{"compound": "a free-standing (101) film of 12 cation layers cut from monoclinic (P21/c) Hf0.5Zr0.5O2", "system": "Hf and Zr in alternate planes, bare", "method": "one-shot HSE06 on r2SCAN+rVV10 orbitals and geometries", "remark": "not checked against measurements; the k-mesh can miss a band edge", "VBM depth below the mean vacuum level of the two faces [eV]": 6.96, "E_vac − E_CBM averaged over both faces [eV]": 1.40, "calculated VBM–CBM gap (counting any surface states) [eV]": 5.57}
{"compound": "a free-standing (110) film of 6 cation layers cut from tetragonal (P42/nmc) ZrO2", "system": "indexed on a 3.6 × 3.6 × 5.2 Å cell, with 2 × (O added as a peroxide) on each face per 26 Å² cell", "method": "HSE06 on r2SCAN+rVV10 geometries", "remark": "not checked against measurements; the k-mesh can miss a band edge", "VBM depth below the mean vacuum level of the two faces [eV]": 7.94, "E_vac − E_CBM averaged over both faces [eV]": 3.41, "calculated VBM–CBM gap (counting any surface states) [eV]": 4.53}
{"compound": "a free-standing (-101) film of 7 cation layers cut from monoclinic (P21/c) HfO2", "system": "bare", "method": "r2SCAN+rVV10", "remark": "not checked against measurements; the k-mesh can miss a band edge", "VBM depth below the mean vacuum level of the two faces [eV]": 6.90, "E_vac − E_CBM averaged over both faces [eV]": 2.36, "calculated VBM–CBM gap (counting any surface states) [eV]": 4.55}
{"compound": "free-standing slab model of the anatase (I41/amd) TiO2 (001) surface containing 6 cation layers", "system": "biaxially strained by +2%, no adsorbates", "method": "r2SCAN+rVV10", "remark": "not checked against measurements; the k-mesh can miss a band edge", "VBM depth below the mean vacuum level of the two faces [eV]": 6.66, "E_vac − E_CBM averaged over both faces [eV]": 4.61, "calculated VBM–CBM gap (counting any surface states) [eV]": 2.05}
{"compound": "free-standing (01-11) film of 6 cation layers cut from hexagonal (P-3m1) La2O3", "system": "orientation referred to a 3.9 Å × 3.9 Å × 6.1 Å cell, 2×1 periodic cell, after adsorption of 1 H2O per 55 Å² on each face", "method": "r2SCAN+rVV10", "remark": "the same calculation in HSE06 missed its lab check; sensitive to the arrangement of H; the k-mesh can miss a band edge", "E_vac − E_VBM(bulk) averaged over both surfaces [eV]": 5.34}
{"compound": "12-cation-layer free-standing (110) slab of NaCl-type ZnO (Fm-3m)", "system": "clean slab", "method": "r2SCAN+rVV10", "remark": "not checked against measurements; the k-mesh can miss a band edge", "VBM depth below the mean vacuum level of the two faces [eV]": 5.30, "E_vac − E_CBM averaged over both faces [eV]": 4.70, "calculated VBM–CBM gap (counting any surface states) [eV]": 0.60}